{"formula": "La3B4", "sg": "Immm", "case": "neutral B vacancy (site 2 of 2), 35-atom cell, B-rich growth conditions", "xc": "DFT-PBEsol", "defect formation energy [eV]": 3.0}
{"formula": "Y2ZrO5", "sg": "C2/c", "case": "neutral Y self-interstitial, 32-atom cell, chemical potentials of the pure elements", "xc": "PET-OMat-S (machine-learned potential)", "defect formation energy [eV]": 3.4}
{"formula": "Rh2CuSi", "sg": "P4/mmm", "case": "neutral interstitial He atom, 32-atom cell, chemical potentials of the pure elements", "xc": "r2SCAN+SOC", "remark": "doubtful: it includes the strain energy of another functional's geometry", "defect formation energy [eV]": 4.1}
{"formula": "TiWPt2Al4", "sg": "Pmm2", "case": "neutral Al vacancy (site 2 of 4), 32-atom cell, from the pure elements", "xc": "DFT-r2SCAN", "defect formation energy [eV]": 2.4}